DFT results

DFT-PBEsol predicts that the Al2Au2Cu3 (001) surface (C2/m, monoclinic) (film thickness 12.6 Å) has a work function of 4.32 eV. DFT-PBEsol gives the (100) surface of ramsdellite TiO2 (Pnma) (9.4 Å film) a surface energy of 0.57 J/m2. Experiment gives TiO2 (rutile, P42/mnm) a mean surface energy of 2.2 J/m² (surface enthalpy). DFT-HSE06 gives Bi substituting for Te (site 1 of 3) in Pb8Se3Te5 (P2/m) (1 in 10) a substitution energy of 1.69 eV. DFT-r2SCAN predicts that the F6Mn2Sr (010) surface (C2/m, monoclinic) (film thickness 6.1 Å) (remark: not the ground state) has a net moment of 1.11 μB/atom.